First-principles data

formula	system	theory	remark	result
gaseous AuCl3	name: gold trichloride	B2GP-PLYP-D3(BJ)//ωB97X-D3(BJ)	this method's mean absolute error is over its lab check's limit	electron affinity E(optimized neutral) − E(optimized anion) 4.45 eV
slab model of the orthorhombic Pca21 Hf0.5Zr0.5O2 (100) surface (free-standing, 6 cation layers)	polar axis c, Hf and Zr in alternate planes, 1×2 cell, bare, doped with 1 La for Hf and 1 F for O per 51 Å² cell, dopants in the middle layers	r2SCAN+rVV10	not checked against measurements	mean bond-vector displacement upon doping in cation plane 1, counted from the undoped film's higher-vacuum-level face 0.11 Å; mean bond-vector displacement upon doping in cation plane 2, counted from the undoped film's higher-vacuum-level face 0.32 Å; mean bond-vector displacement upon doping in cation plane 3, counted from the undoped film's higher-vacuum-level face 0.20 Å; mean bond-vector displacement upon doping in cation plane 4, counted from the undoped film's higher-vacuum-level face 0.07 Å; mean bond-vector displacement upon doping in cation plane 5, counted from the undoped film's higher-vacuum-level face 0.02 Å; mean bond-vector displacement upon doping in cation plane 6, counted from the undoped film's higher-vacuum-level face 0.01 Å
CH3C(O)2CHC(C)O* → CH3C(O)2CHCO* + C* on Rh(100)	-	RPBE//rev-vdW-DF2	-	activation barrier relative to the adsorbed reactant 0.85 eV
bilayer of a-Al2O3 on top of a-InGaZnO4	O atom (bonded to 1 Zn at 1.99 Å and 3 In at 2.15 to 2.22 Å; 3.2 Å from the defect's centre; 3.0 Å into the amorphous InGaZnO4 from the interface) at an O vacancy with added N (charge +1; 0.1 Å into the amorphous InGaZnO4 from the interface) in a stack	HSE06 ΔSCF	atoms' shifts narrowly missed their lab check; one small model of the interface; includes a wider rearrangement of the stack	O 1s core-electron binding energy shift (ΔCEBE), zeroed at the interior average of the amorphous InGaZnO4 film without the defect -0.08 eV
hydroxyl-covered m-HfO2(001) bearing 7.6 bridging OH/nm²	ordered monolayer of the aminosilane C12H29NSi (O-H* + R-SiMe2(NMe2) → O-SiMe2R* + HNMe2, R = octyl), 2.53 molecules per nm², 2 per cell	optB88-vdW on rev-vdW-DF2 geometries	not checked against measurements	per-molecule reaction energy ΔEr (from the uncoated surface and gaseous reactant, ΔEr < 0 favorable) -1.64 eV
aqueous conversion of [Ce(C2H6O2)(H2O)6]³⁺ (distorted square antiprismatic, doublet, ligand bound by 2 alcohol OH, protonated at coordinated alcohol O ×2) to [Ce(C2H6O2)(H2O)8]³⁺ (tricapped trigonal prismatic, doublet, ligand bound by 1 alcohol OH, protonated at alcohol O and coordinated alcohol O)	balanced by liquid water; ligand, in any protonation state: ethylene glycol	PBE0-D3(BJ)/SMD//B3LYP-D4 with no outer waters	not checked against measurements	standard Gibbs free energy change at 25 °C 5.7 kJ mol⁻¹
ZnEt2 adsorbed on bare β-Si3N4(10-10)	coverage 0.76 per nm², intact	rev-vdW-DF2//r2SCAN+rVV10	not checked against measurements; at best metastable, as a reacted form is lower in r2SCAN+rVV10	adsorbate binding energy Eb (more negative = stronger binding) -1.43 eV
monoclinic ZrO2	complex formed by a magnesium atom occupying a zirconium lattice site and a nitrogen atom occupying an oxygen lattice site (Mg_Zr–N_O), charge +2, at a 3-fold site of O, C1 symmetry, local vibrational mode: the highest of 2, mainly a stretch of O-N	RPBE at r2SCAN's lattice	its lab check passed, but had no case like this	harmonic vibrational frequency 1132 cm-1